First-principles data

Within r2SCAN with spin–orbit coupling, tetragonal Mg₅Te₄S (space group I-4m2, tetragonal) is found to have a magnitude of the valence-band spin splitting of 0.00 meV and a conduction band spin-splitting energy of 0.00 meV.